crystal, space group, system, theory, result
In4CdNi, #140, -, r²SCAN, theoretical VBM–CBM gap 0.00 eV
tetragonal LaVO4, I41/amd, Ti on V's site, "the study of a defect (r²SCAN, along one configuration coordinate)", FWHM of the defect emission band at 300 K 0.64 eV; Huang–Rhys parameter S of the defect center 17.8